First-principles data

When an ordered monolayer of the phosphonic acid C8H19O3P (R-PO(OH)2 → RPO3H* + ½ H2, R = octyl) on bare CoSi2(111), ending in a Si-Co-Si trilayer (3.28 molecules per square nanometre, with 2 in the computational cell) is calculated with rev-vdW-DF2 (remark: this kind of calculation missed its lab check; such tilts were far too large; includes a rearrangement of the surface), the tail tilt ⟨θ⟩ from the surface normal is 52.5 deg.
When a gain peak (mostly the antisymmetric deformation of CH3 bonded to Hf) in the infrared difference spectrum (after less before, reacting groups only, field normal to the surface, 20 cm-1 line width) of the step O-H* + Hf(MeCp)2Me(OMe) → O-Hf(MeCp)2Me* + MeOH on α-cristobalite SiO2(101) with 4.9 single silanols per nm² (1.6 nm² cell) is calculated with r2SCAN+rVV10 (remark: such values missed their lab check in r2SCAN+rVV10; the product may have lower forms), the harmonic vibrational frequency is 1443 cm^-1.
We ran TASK on r2SCAN geometries on GaAs (F-43m) with Zr on 6.25% of the Ga sites (1.4×10²¹ cm⁻³) (periodic array of neutral dopants, at the undoped r2SCAN lattice, no spin-orbit coupling) (remark: not checked against measurements) and found that its average position of the lowest minority-spin Zr d state in the conduction band above E_VBM is 2.73 eV, its bottom of the lowest minority-spin Zr d level in the conduction band, above the valence band edge is 2.21 eV, its lowest minority-spin Zr d CB resonance, upper edge above Ev is 3.60 eV, its filling fraction of the lowest-lying minority-spin Zr d state in the conduction band is 0.0 % and its PDOS weight on Zr of the lowest minority-spin Zr-d conduction-band level is 42 %.
We ran PBE0-D3(BJ)//ωB97X-D3(BJ) on the pre-reaction complex of the gas-phase ligand exchange WH3Cl3 + AlH3 → WH4Cl2 + AlH2Cl (singlet state) (remark: not checked against measurements) and found that its relative enthalpy ΔH at 298 K (isolated reactants taken as zero) is -125.6 kJ/mol.
When the product complex of the gas-phase protolysis YCp3 + HI → YCp2I + CpH (singlet state) is calculated with ωB97X-D3(BJ), the r_H–C (bond formed during the reaction) is 1.11 Å and the bond order (Mayer) of the H–C bond formed on going from reactants to products is 0.90.
When the gas-phase dissociation YCl2(NiPr2)⁻ (rearranged) → YCl(NiPr2) + Cl⁻ is calculated with ωB97M-V//ωB97X-D3(BJ) (remark: not checked against measurements), the 0 K dissociation energy is 2.75 eV.
When a C atom (in a molecule with no bond to the surface; bonded to H and 2 C; one of 4 alike) of intact adsorbed benzotriazole on β-Si3N4(0001) with 6.0 NH2 and 6.0 NH per nm² (coverage 0.67 per nm²) is calculated with PBEsol ΔSCF on r2SCAN+rVV10 geometries (remark: not checked against measurements), the core-level C 1s binding-energy shift (relative to C bonded to H and 2 C in gaseous benzotriazole, a mean over 4 such atoms) is -1.55 eV.
We ran PBEsol ΔSCF on r2SCAN geometries on the Ge_La–Hf_La pair in hexagonal La2O3 (space group P-3m1, trigonal) (charge +2, atom: O with 1 Ge at 1.81 Å, 1 Hf at 2.17 Å and 2 La at 2.56 to 2.57 Å, 1.8 Å from the defect) (remark: such values missed their lab check) and found that its O 1s BE shift referenced to the same crystallographic site in the pristine host is 1.41 eV and its O 1s binding energy minus its site-averaged value in the defect-free lattice is 1.54 eV.
We ran LC-ωPBE-D3(BJ)/SMD//B3LYP-D4 with no outer waters on the aqueous conversion of [Ce(C2H3O2)(OH)(H2O)6]²⁺ (tricapped trigonal prismatic, singlet, ligand bound by 2 carboxyl O) to [Ce(C2H3O2)(OH)(H2O)5]²⁺ (dodecahedral, singlet, ligand bound by 2 carboxyl O) (balanced by liquid water; ligand, in any protonation state: acetate) (remark: not checked against measurements) and found that its standard Gibbs free energy change at 25 °C is -12.1 kJ/mol.
We ran LC-ωPBE-D3(BJ)/SMD//B3LYP-D4 on the aqueous cleavage of the Ga-O bond of Ga(OH)2(H2O)-OGa(OH)2(H2O) (a cluster model of Ga2O3) by acetic acid (3 further explicit waters, etchant at 1 mol/L, a path on which the metal first binds the new group) (remark: this method missed its lab check; the change with temperature is unreliable; the metal has fewer neighbors than in many solids, so may react far more easily than its film; the metal may hold too few waters; ωB97M-V's barriers on metals are below measured ones; forms with a further bridge, which can be much lower, were left out) and found that its log10(k_Eyring/s⁻¹) per bond at 80 °C with 1 mol/L etchant is 6.0.
When the reaction NH3* → NH2* + H* on Mo(321) precovered with 3.0 (CH3)3CN per nm² (1.67 nm² cell) is calculated with optB88-vdW//rev-vdW-DF2 (remark: the same calculation in rev-vdW-DF2 missed its lab check on clean surfaces' barriers; the layer has a lower arrangement that the search missed; counts from the reactant's rearranged layer; the top may be too high, as its layer is in a higher form than the reactant's; the search may have missed a lower arrangement of the layer; the clean surface's cell may differ in width), the transition-state destabilisation relative to the clean surface, both energies referenced to the gas (positive = less stable) is 0.29 eV.
When S bound to the N vacancy in TaN (space group P-62m, hexagonal) (S coordinated by 5 Ta and 2 N) is calculated with r2SCAN+rVV10 on rescaled r2SCAN geometries (remark: not checked against measurements; the small cell strains the interstitial, raising its energy), the Eb of interstitial S to the vacancy (no ZPE, Eb > 0 for attraction) is 4.03 eV and the energy released when the vacancy captures an interstitial S atom (positive if exothermic, with r²SCAN zero-point correction) is 4.03 eV.
We ran r2SCAN ΔSCF on r2SCAN+rVV10 geometries on a Ta atom (in C8H24N4Ta; bonded to 4 N, and to 3 O of the surface) of the adsorbed product of the step Ta(NMe2)5 → Ta(NMe2)4* + NMe2* on bare TiO2 anatase (101) surface (adsorption density 0.86 nm⁻²) (remark: its lab check passed, but had no case like this; its calibration, in a metal, may not carry over; the product may have lower forms; less sure for a transition metal in a compound) and found that its Ta 4f7/2 binding energy (referenced to the vacuum level of the adsorbate-free surface, calibrated to one measured line) is 31.56 eV.
When V_O near the Al2SiO5/GaN(0001) interface (1.5 Å from interface 2 into the amorphous Al2SiO5, N-polar (000-1) GaN/Al2SiO5 interface, site with 2 Al + 1 Si neighbours) is calculated with HSE06 hybrid DFT (remark: one site in one model), the total spin moment in charge state +1 is 1 Bohr magnetons, the minimum Si-Al distance across the vacancy (q = +1) is 2.85 Å and the largest atomic Hirshfeld spin population, on Si, charge state +1 is 0.34 Bohr magnetons.
We ran PBEsol (partly with r2SCAN force constants) + T-matrix on W_Al in alpha-Al2O3 (charge state +3) (remark: not checked against measurements; the defect's scattering is probably a little low; a charged defect's resonance can depend on the cell's size) and found that its lowest resonance frequency of phonon scattering from scattering phase shifts, sharp and broad resonances alike is 3.3 THz.
We ran r2SCAN meta-GGA on Y on Si's site in TiSi2 (space group Fddd) (remark: not checked against measurements) and found that its dissolution energy of Y with elemental bulk Y and Si as reference states is 2.30 eV.
When a Zn atom (bonded to 4 O; to 5 O without the defect; 2.61 Å from the defect) at an O vacancy (charge 0; the missing O was bonded to 1 Ga and 3 Zn; nearest metals Zn at 1.5 Å, Ga at 2.2 Å, Zn at 2.4 Å, Zn at 2.6 Å and Ga at 3.1 Å) in amorphous In-Ga-Zn-O (In:Ga:Zn = 1:3:6) is calculated with HSE06 on r2SCAN geometries (remark: such values missed their lab check; a learned potential made the glass; it may ionize in a larger cell), the ⁶⁷Zn NMR quadrupolar coupling parameter C_Q is 30.4 MHz.
We ran r2SCAN with semicore states on an O atom (bonded to 2 Ga and 2 Zn at 1.91 to 2.12 Å) in amorphous In-Ga-Zn oxide (In:Ga:Zn = 1:3:2) (defect-free, quenched sample 6) (remark: such values missed their lab check; a learned potential made the glass; the sign means little, as η is near 1) and found that its ¹⁷O quadrupole coupling constant (C_Q) is 3.01 MHz.
We ran HSE06 on r2SCAN+rVV10 geometries on wurtzite-structure GaN containing 8.33 at.% calcium and 8.33 at.% zirconium relative to total cations ((0001) epitaxial film, +2% biaxial strain, alloy modeled by one Ga40Ca4Zr4N48 SQS, polarization reversal of 48 formula units along the lowest path found without constraints) (remark: not checked against measurements) and found that its polarization switching barrier is 76.8 meV per formula unit.
When an O atom (bonded to 3 Ga at 1.83 to 1.89 Å) in amorphous Ga2O3 (a-Ga2O3) (pristine structure from quench run 8) is calculated with r2SCAN with semicore states (remark: such values missed their lab check; a learned potential made the glass), the ¹⁷O quadrupole coupling constant (C_Q) is 4.59 MHz.
We ran rev-vdW-DF2 on CoCl adsorbed on Co/Si-terminated CoSi(100) precovered with 3.4 N(CH3)2 per nm² (1.17 nm² cell) and found that its shortest Co–Si bond length between adsorbate and surface is 2.17 Å, its shortest Co(adsorbate)–Co(surface) bond length is 2.52 Å, its shortest Cl–Co bond length between adsorbate and surface is 2.39 Å and its length of the Co–Cl bond in the adsorbed state is 2.19 Å.
We ran PBEsol ΔSCF on r2SCAN+rVV10 geometries on a C atom (bonded to H and 2 C; one of 5 alike) of intact adsorbed aniline on non-crystalline Ta2O5 carrying 4.7 OH per nm² of surface (adsorption density 0.79 nm⁻²) (remark: not checked against measurements; one small patch, and a learned potential made the glass; the surface is metastable, as it has a lower form) and found that its C 1s binding energy shift referenced to the C bonded to H and 2 C in gas-phase C6H5NH2, average of 5 such atoms is -0.49 eV.
When Mn_Al in rhombohedral perovskite LaAlO3 (spin state with total moment 3 μB for defect charge +1 and 4 μB for defect charge 0) is calculated with DD-r2SCAN, the mass-weighted lattice relaxation ΔQ between the +1 and 0 charge states is 2.35 amu^½ Å and the maximum atomic displacement between charge states +1 and 0 is 0.18 Å.
We ran HSE06 hybrid DFT on Al on Hf's site next to La on Hf's site in monoclinic HfO2 (space group P21/c) (charge -1, spin 1/2, about C1 symmetry, nucleus: Hf with 7 O at 2.02 to 2.30 Å, 3.59 Å from the atom with the most spin) (remark: this charge is never the stable one; the isotropic part lacks core polarization) and found that its ¹⁷⁷Hf HFC principal value Aii (lowest in magnitude) is -6.61 MHz, its intermediate-magnitude principal value of the ¹⁷⁷Hf hyperfine tensor is -8.44 MHz and its largest-magnitude principal value of the ¹⁷⁷Hf hyperfine tensor is -8.97 MHz.